When NaPd(SO$_4$)$_2$ (C2/m, monoclinic) is calculated with DFT-r2SCAN, the total magnetic moment per atom is 0.00 μB per atom. When La$_2$AgAu intermetallic (P2$_1$/m, monoclinic) is calculated with DFT-r2SCAN, the interband part of Im ε(ω) at a photon energy of 0.5 eV is 78, the interband part of Im ε(ω) at a photon energy of 0.75 eV is 54, the interband part of Im ε(ω) at a photon energy of 1 eV is 41, the interband part of Im ε(ω) at a photon energy of 1.25 eV is 34, the interband part of Im ε(ω) at a photon energy of 1.5 eV is 23 and the interband part of Im ε(ω) at a photon energy of 2 eV is 13. We ran DFT-r2SCAN on CrN (chromium nitride) (Pmmn, orthorhombic) and found that its ω$_p$ is 2.71 eV, its root-mean-square Fermi velocity is 2.90 ×10⁵ m/s, its product of electrical resistivity ρ and carrier mean free path λ is 20.7 ×10⁻¹⁶ Ω m², its smallest principal plasma frequency is 2.31 eV, its highest plasma frequency ω$_p$ in any direction is 3.18 eV and its resistivity–mean free path product along the best axis is 15.0 ×10⁻¹⁶ Ω m². We ran DFT-r2SCAN on La2Mg3Pd2 (C2/m) and found that its mean atoms-in-molecules (AIM) charge on La is 1.16 e, its mean atoms-in-molecules (AIM) charge on Mg is 1.01 e and its mean atoms-in-molecules (AIM) charge on Pd is -2.68 e. When Na$_2$SrCeBr$_8$ (sodium strontium cerium bromide) (P2/m, monoclinic) is calculated with r2SCAN + SOC, the r2SCAN+SOC band gap is 0.49 eV. We ran r2SCAN shifted to the HSE06 gap on Cs$_3$HS$_2$O$_8$ (C2/m, monoclinic) and found that its direct-transition absorption onset at α = 1 × 10⁴ cm⁻¹ is 8.20 eV, its calculated onset–gap separation (E$_{onset}$ − E$_{gap}$) is 0.96 eV, its direct-transition absorption onset at α = 10 × 10⁴ cm⁻¹ is 8.73 eV, its absorption coefficient at 589 nm from direct transitions is 0.00 per μm and its ideal PCE at 0.5 μm absorber thickness (direct transitions only) is 0.0 %. When LiLaTh$_2$N$_4$ (lithium lanthanum thorium nitride) (Cmcm, orthorhombic) is calculated with DFT-r2SCAN, the single-crystal elastic constant C44 is 73.0 GPa, the single-crystal elastic constant C55 is 63.0 GPa and the single-crystal elastic constant C66 is 10.9 GPa. We ran DFT-r2SCAN on BaTm$_6$Ge$_7$O$_{24}$ (P2$_1$/m, monoclinic) and found that its conduction-band effective mass 6° off the bc-plane normal is 0.44 m_e, its m$_e$* along b is 0.45 m_e and its electron effective mass along a direction 6° from [001] is 0.48 m_e. We ran DFT-r2SCAN on CuMnCrS$_4$ (copper manganese chromium sulfide) (Imma, orthorhombic) and found that its Mn quadrupolar coupling constant C$_Q$ (absolute value) is 6.95 MHz, its Mn NQR frequency ν$_{NQR}$ (highest line) is 1.98 MHz, its principal EFG component V$_{zz}$ at the Cr site is 1.04 ×10²¹ V/m², its chromium electric field gradient (EFG) asymmetry parameter is 0.91, its Cr quadrupolar coupling constant C$_Q$ (absolute value) is 3.76 MHz and its Cr NQR frequency ν$_{NQR}$ (highest line) is 2.13 MHz. We ran DFT-r2SCAN on Hf$_6$C$_2$ON$_3$ (C2/m, monoclinic) and found that its number of electrons in occupied 5d states per Hf atom is 2.5, its occupied Hf 5d band center relative to the Fermi level is -4.48 eV, its number of electrons in occupied 2p states per C atom is 3.4, its occupied C 2p band center relative to the Fermi level is -4.27 eV, its number of electrons in occupied 2p states per O atom is 4.9 and its occupied O 2p band center relative to the Fermi level is -7.11 eV. We ran DFT-HSE06 on cubic Mn$_3$B$_7$O$_{13}$Cl and found that its calculated smallest direct gap is 5.43 eV. We ran DFT-r2SCAN on La$_2$ScMg intermetallic (P4/mmm, tetragonal) and found that its La 5d projected DOS at the Fermi level (states/eV per La atom) is 1.23, its La 4f projected DOS at the Fermi level (states/eV per La atom) is 0.15 and its Sc 3d projected DOS at the Fermi level (states/eV per Sc atom) is 1.25.